Simulation summary

Within LDA, PdP2 (#15) (remark: doubtful: it includes the strain energy of another functional's geometry) is found to have a formation energy of -0.5 eV/atom.